## triclinic Au₁₃Cu₂ (P1̄, No. 2), In_Au (site 6 of 7), on 1 of 26 sublattice sites
HISS results
N(E) within ~0.4 eV of EF: 0.205 states/eV per atom

## tetragonal ordered FeIrMnAl₀.₅Ga₀.₅ (P4̄m2, No. 115)
r2SCAN results
N(E) within ~0.4 eV of EF: 0.661 states/eV per atom
spin polarization near EF: -49.90 %
highest spin magnetic moment among all atomic sites: 3.646 Bohr magnetons
orbital magnetic moment of the most magnetic element: 0.049 Bohr magnetons
FeIrMnGa–FeIrMnAl mixing energy (F4̄3m endmembers as reference): -2.449 meV/atom